DFT results

| formula | space group | case | functional | remark | result |
|---|---|---|---|---|---|
| α-quartz GeO2 | P3121 | Li on Ge's site, with the pure elements as reservoirs | r²SCAN with HSE06 band edges | not checked against measurements | formation energy (EF = Eg/2) 6.33 eV; equilibrium charge state for a mid-gap Fermi level -1 e |
| Ga3AlP4 | P-43m, #215 | hydrogen at the phosphorus position, an ordered alloy, with the pure elements as reservoirs | DFT-HSE06 | not checked against measurements | formation energy (EF = Eg/2) 3.56 eV; equilibrium charge state for a mid-gap Fermi level 0.00 e; ΔEf(q = +2) with the Fermi energy at the VBM 1.75 eV; ΔEf(q = 0) with the Fermi energy at the VBM 3.56 eV; ΔEf(q = -1) with the Fermi energy at the VBM 5.30 eV; ΔEf(q = -2) with the Fermi energy at the VBM 7.10 eV |
| Zn4SeS3 | P-43m, #215 | antimony at the zinc position, an ordered alloy, in the growth that favours it most, with chemical potentials relative to the elements of 0 eV for Sb and -1.23 eV for Zn | r²SCAN with HSE06 band edges | not checked against measurements | formation energy (EF = Eg/2) 1.86 eV |
| hafnon (HfSiO4) | - | interstitial manganese atom, with the pure elements as reservoirs | rev-vdW-DF2 with HSE06 band edges | a lower state may be missing; not checked against measurements | formation energy (EF = Eg/2) 3.99 eV; equilibrium charge state for a mid-gap Fermi level 2 e |
| MgZn3Se4 | P-43m, #215 | boron at the selenium position, an ordered alloy, with the pure elements as reservoirs | r²SCAN with HSE06 band edges + a polaron self-interaction correction | not checked against measurements | formation energy (EF = Eg/2) 6.07 eV; equilibrium charge state for a mid-gap Fermi level 0.00 e |
| CuAu-ordered GaAlAs2 | P-4m2, #115 | interstitial nickel atom, an ordered alloy, with the pure elements as reservoirs | rev-vdW-DF2 with HSE06 band edges | a lower state may be missing; not checked against measurements | formation energy (EF = Eg/2) 1.37 eV; equilibrium charge state for a mid-gap Fermi level 0.00 e |
| corundum-type Ga2O3 | - | strontium at the gallium position, with the pure elements as reservoirs | DFT-HSE06 | not checked against measurements | formation energy (EF = Eg/2) 1.38 eV; equilibrium charge state for a mid-gap Fermi level -1 e; ΔEf(q = +3) with the Fermi energy at the VBM 0.01 eV; ΔEf(q = +1) with the Fermi energy at the VBM 1.45 eV; ΔEf(q = -1) with the Fermi energy at the VBM 3.70 eV |
| γ-InSe | - | interstitial chromium atom, with the pure elements as reservoirs | rev-vdW-DF2 with HSE06 band edges | a lower state may be missing; not checked against measurements | formation energy (EF = Eg/2) 1.44 eV; equilibrium charge state for a mid-gap Fermi level 1 e |
| HfZrO4 | P-1 | interstitial Cr, an ordered alloy, with the pure elements as reservoirs | r²SCAN with HSE06 band edges | a lower state may be missing; not checked against measurements | formation energy (EF = Eg/2) 0.99 eV; equilibrium charge state for a mid-gap Fermi level 2 e |
| zinc-blende GaP | F-43m | interstitial Mn, with the pure elements as reservoirs | r²SCAN with HSE06 band edges | a lower state may be missing; not checked against measurements | formation energy (EF = Eg/2) 2.06 eV; equilibrium charge state for a mid-gap Fermi level 1 e |
| Mg3CdTe4 | P-43m, #215 | bismuth at the cadmium position, an ordered alloy, with the pure elements as reservoirs | DFT-HSE06 | not checked against measurements | formation energy (EF = Eg/2) 1.76 eV; equilibrium charge state for a mid-gap Fermi level 1 e; ΔEf(q = +1) with the Fermi energy at the VBM 0.39 eV; ΔEf(q = 0) with the Fermi energy at the VBM 2.23 eV; ΔEf(q = -1) with the Fermi energy at the VBM 4.45 eV |
| Ga7AlAs8 | F-43m, #216 | nitrogen at the arsenic position, an ordered alloy, on the 16e site with 1 Al + 3 Ga neighbours at a mean 2.45 Å, with the pure elements as reservoirs | rev-vdW-DF2 with HSE06 band edges | not checked against measurements | formation energy (EF = Eg/2) 0.52 eV; equilibrium charge state for a mid-gap Fermi level 0.00 e |